With DD-RSH-CAM, we obtain for zirconium replacing zinc (Zr_Zn) in ordered ZnSe0.25S0.75 (P-43m) (ordered alloy) a distance from the Zr atom to its nearest neighbour, S (charge -1) of 2.45 Å and a displacement of the Zr atom from the lattice site (charge -1) of 0.38 Å.